formula; space group; system; method; remark; result; expt.
Y on Mo's site in free-standing monolayer 2H-MoSe2; -; -; rev-vdW-DF2; such values missed their lab check; "charge-state transition level (0/1+) referenced to the VBM -0.18 eV; charge-state transition level (0/1+) under the CBM 1.68 eV; CTL (+1/0) w.r.t. vacuum -5.72 eV; charge-state transition level (1-/0) referenced to the VBM 0.63 eV; charge-state transition level (1-/0) under the CBM 0.87 eV; CTL (0/-1) w.r.t. vacuum -4.91 eV"; -
N on O's site in amorphous In-Zn oxide (In:Zn = 1:5); -; at an O site originally bonded to Zn at 2.00 Å, Zn at 2.11 Å, In at 2.15 Å, In at 2.21 Å; HSE06; "a learned potential made the glass; not checked against measurements, and a related check on crystals missed; one site in one model"; charge-state transition level (1-/1+) referenced to the VBM 1.81 eV; -
zinc-blende CdS; F-43m, No. 216; Cl_S defect; HSE06 + a hydrogenic model with r²SCAN's band mass; this method missed its lab check; "charge-state transition level (0/1+) referenced to the VBM 2.08 eV; charge-state transition level (0/1+) under the CBM 0.03 eV"; CdS (P63mc): defect level below the conduction band = 32.7 meV, or 0.0327 eV (for Cl, donor, S site)
beta-Ga2O3; -; Hg_Ga defect, Ga site type: 6 × O at mean 2.00 Å, spin polarization 2 μB at q = +1 and 1 μB at q = 0; HSE06; -; "charge-state transition level (0/1+) referenced to the VBM 1.13 eV; charge-state transition level (0/1+) under the CBM 3.08 eV"; -
monoclinic HfO2; -; Al_Hf defect; DD-RSH-CAM; this method missed its lab check; "charge-state transition level (1-/1+) referenced to the VBM 1.95 eV; charge-state transition level (1-/1+) under the CBM 4.84 eV"; -
ZrO2; Pca21, No. 29; As_i defect; HSE06; "a lower state may be missing; the host's gap may be too narrow; this method missed its lab check"; "charge-state transition level (1+/3+) referenced to the VBM 3.22 eV; charge-state transition level (1+/3+) under the CBM 2.31 eV"; -
ferroelectric LiNbO3; R3c; In on Nb's site; r²SCAN with HSE06 band edges; "a charge may not be stable; the host's gap is unsure; the carriers probably lie mostly on the host's atoms"; "charge-state transition level (2+/3+) referenced to the VBM 1.04 eV; charge-state transition level (2+/3+) under the CBM 3.99 eV"; -
h-BN; -; Gd_B defect; r²SCAN+rVV10 with HSE06 band edges + a polaron self-interaction correction; "may be too deep; the host's gap may be too narrow; 4f levels left out"; "charge-state transition level (0/1+) referenced to the VBM 1.18 eV; charge-state transition level (0/1+) under the CBM 4.33 eV"; -
interstitial Mg atom in Si-rich hydrogenated amorphous silicon nitride (a-SiN:H) containing 13 at.% H; -; mean over the most stable site of each cell; r²SCAN+rVV10 on r²SCAN geometries; "not checked against measurements; the glass is a bond-switching model"; charge-state transition level (0/2+) referenced to the VBM 0.80 eV; -
Cl adsorbed on free-standing monolayer 1T-HfS2; -; -; r²SCAN+rVV10+SOC; such values missed their lab check; "charge-state transition level (1-/1+) referenced to the VBM 0.52 eV; charge-state transition level (1-/1+) under the CBM 1.04 eV; CTL (+1/-1) w.r.t. vacuum -6.12 eV"; -
ScAl7N8; Cm; Ag on Sc's site, an ordered alloy; r²SCAN with HSE06 band edges + a polaron self-interaction correction; "less sure for a partly filled d or f shell; the host's gap may be too narrow"; "charge-state transition level (2-/1-) referenced to the VBM 2.99 eV; charge-state transition level (2-/1-) under the CBM 2.35 eV"; -
ferroelectric TaLiO3; -; N_i defect; HSE06; "a lower state may be missing; the host's gap is unsure; this method missed its lab check"; "charge-state transition level (2+/3+) referenced to the VBM 2.29 eV; charge-state transition level (2+/3+) under the CBM 3.20 eV; charge-state transition level (0/2+) referenced to the VBM 2.60 eV; charge-state transition level (0/2+) under the CBM 2.88 eV; charge-state transition level (1-/0) referenced to the VBM 3.43 eV; charge-state transition level (1-/0) under the CBM 2.06 eV"; -
diamond-cubic Ge; Fd-3m; Mn on Ge's site; DD-RSH-CAM; "an unsure finite-size correction; spin-orbit coupling matters here, and is left out; less sure for a partly filled d or f shell; a charge may not be stable; this method missed its lab check"; "charge-state transition level (2-/1-) referenced to the VBM 0.68 eV; charge-state transition level (2-/1-) under the CBM 0.03 eV"; Ge (Fd-3m): defect level above the valence band = 0.16 eV (for Mn, first level of double acceptor), defect level below the conduction band = 0.37 eV (for Mn, second level of double acceptor)
zinc-blende InAs; F-43m; interstitial Ti; r²SCAN+rVV10 with HSE06 band edges; "a lower state may be missing; spin-orbit coupling matters here, and is left out; less sure for a partly filled d or f shell; this method missed its lab check"; "charge-state transition level (2+/3+) referenced to the VBM 0.33 eV; charge-state transition level (2+/3+) under the CBM 0.10 eV"; -
gamma-InSe; R3m, No. 160; N_Se defect, 3a site, CN = 3 (In), d_avg = 2.65 Å; DD-RSH-CAM; this method missed its lab check; "charge-state transition level (1-/0) referenced to the VBM 0.54 eV; charge-state transition level (1-/0) under the CBM 0.90 eV"; -
CaF2; Fm-3m, No. 225; Si_F defect; G0W0 from r²SCAN + r²SCAN relaxation energies; "a charge may not be stable; the host's gap may be too narrow; not converged with the cell's size; not checked against measurements"; charge-state transition level (0/1+) referenced to the VBM 8.32 eV; -
additional indium atom in the amorphous Si3N4 matrix; -; mean over the most stable site of each cell; r²SCAN+rVV10 on r²SCAN geometries; "not checked against measurements; a learned potential made the glass; the guest binds to a flaw of the glass in some cells"; "charge-state transition level (2+/3+) referenced to the VBM 0.42 eV; charge-state transition level (1+/2+) referenced to the VBM 0.43 eV"; -
an extra Li atom in amorphous Si4O5N2; -; mean over cells' lowest sites; r²SCAN+rVV10 on r²SCAN geometries; "not checked against measurements; a learned potential made the glass; charge or spin leaves the guest in some cells"; charge-state transition level (0/1+) referenced to the VBM 2.63 eV; -
ZrHfO4; P21, No. 4; P_O defect, ordered alloy, 2a site coordinated by 2 Zr, 1 Hf and 1 O at an average distance of 2.21 Å; r²SCAN with HSE06 band edges; "an unsure finite-size correction; the host's gap may be too narrow; this method missed its lab check"; "charge-state transition level (3+/5+) referenced to the VBM 2.46 eV; charge-state transition level (3+/5+) under the CBM 3.24 eV"; -
AlIn3As4; P-43m, No. 215; Mo_i defect, atomically ordered alloy; HSE06; "a lower state may be missing; spin-orbit coupling matters here, and is left out; less sure for a partly filled d or f shell; this method missed its lab check"; "charge-state transition level (1+/2+) referenced to the VBM 0.46 eV; charge-state transition level (1+/2+) under the CBM 0.57 eV"; -
cubic Sc2O3; Ia-3; W on Sc's site, on the 8a site with 6 O neighbours at a mean 2.12 Å; DD-RSH-CAM; "spin-orbit coupling matters here, and is left out; less sure for a partly filled d or f shell; the host's gap may be too wide"; "charge-state transition level (1-/0) referenced to the VBM 6.52 eV; charge-state transition level (1-/0) under the CBM 0.76 eV"; -
Cr interstitial within a freestanding 2H-MoS2 monolayer; -; -; rev-vdW-DF2; "the same atoms are lower as another defect; its spin or shape changed in this method; such values missed their lab check"; "charge-state transition level (0/1+) referenced to the VBM 0.19 eV; charge-state transition level (0/1+) under the CBM 1.54 eV; CTL (+1/0) w.r.t. vacuum -5.97 eV; charge-state transition level (1-/0) referenced to the VBM 1.73 eV; charge-state transition level (1-/0) under the CBM 0.00 eV; CTL (0/-1) w.r.t. vacuum -4.43 eV"; -
quartz (SiO2); P3221, No. 154; P_O defect, total magnetization (μB): 1 for q = +4, 0 for q = +3, metastable minimum for q = +3; HSE06; "it has rearranged away from the named sites; one charge is never the lowest (negative U); a lower electronic state was found; an unsure charge correction"; "charge-state transition level (3+/4+) referenced to the VBM 3.24 eV; charge-state transition level (3+/4+) under the CBM 4.59 eV"; -
interstitial O in amorphous In-Ga-Zn oxide (In:Ga:Zn = 2:3:1); -; at a site where it rests at charge 0 as a peroxide ion, with O bonded to Ga at 1.94 Å, In at 2.12 Å, and O bonded to Ga at 2.00 Å, In at 2.61 Å; r²SCAN; "a learned potential made the glass; not checked against measurements, and a related check on crystals missed; one site in one model; includes a lasting rearrangement of the glass"; charge-state transition level (2-/0) referenced to the VBM 0.15 eV; -
ZnGaInO4; P2/m, No. 10; Zn_In defect, ordered cation sublattice, most stable configuration taken separately for each charge state; HSEsol; "its two charges lie on unlike sites or axes; not checked against measurements"; "charge-state transition level (1-/0) referenced to the VBM 0.52 eV; pressure coefficient of ε(0/-1) − E_V 1 meV/GPa; pressure derivative of the (0/-1) level depth below the conduction-band minimum 22 meV/GPa"; -
an adatom of Al on free-standing monolayer 2H-MoTe2; -; -; HSE06; such values missed their lab check; "charge-state transition level (0/1+) referenced to the VBM 0.92 eV; charge-state transition level (0/1+) under the CBM 0.65 eV; CTL (+1/0) w.r.t. vacuum -4.29 eV"; -
Sn interstitial in hydrogenated amorphous silicon nitride (a-SiN:H, 20 at.% H); -; mean over the most stable site of each cell; PBEsol on r²SCAN geometries; "not checked against measurements; the glass is a bond-switching model; the guest binds to a flaw of the glass in some cells; inside a band"; charge-state transition level (2+/4+) referenced to the VBM -0.49 eV; -
hexagonal La2O3; P-3m1; Si on La's site next to interstitial H, in its lowest form at each charge; HSE06; not checked against measurements; "charge-state transition level (2-/0) referenced to the VBM 4.76 eV; pressure coefficient of ε(0/-2) − E_V 27 meV/GPa; pressure derivative of the (0/-2) level depth below the conduction-band minimum -22 meV/GPa"; -
bixbyite In2O3; Ia-3; N on O's site next to N on O's site, in its lowest form at each charge; HSE06; not checked against measurements; "charge-state transition level (1+/2+) referenced to the VBM 2.51 eV; pressure coefficient of ε(+2/+1) − E_V -23 meV/GPa; pressure derivative of the (+2/+1) level depth below the conduction-band minimum 60 meV/GPa"; -
cubic Y2O3; -; Ru_Y defect, 8a site, CN = 6 (O), d_avg = 2.28 Å; r²SCAN with HSE06 band edges; "less sure for a partly filled d or f shell; a charge may not be stable; an unsure finite-size correction; the carriers may be the host's own; the host's gap may be too narrow"; "charge-state transition level (4-/3-) referenced to the VBM 5.49 eV; charge-state transition level (4-/3-) under the CBM 0.16 eV"; -
YAG (Al5Y3O12); Ia-3d, No. 230; Ru_Y defect; HSE06; "less sure for a partly filled d or f shell; a charge may not be stable; the carriers may be the host's own; the host's gap may be too narrow"; "charge-state transition level (3-/2-) referenced to the VBM 6.09 eV; charge-state transition level (3-/2-) under the CBM 0.21 eV"; -
c-Si; -; B_Si–Ga_Si center, lowest-energy structure taken separately for each charge; r²SCAN; the pair may not be bound; "charge-state transition level (2-/1-) referenced to the VBM 0.29 eV; pressure coefficient of ε(-1/-2) − E_V -7 meV/GPa; pressure derivative of the (-1/-2) level depth below the conduction-band minimum -11 meV/GPa"; -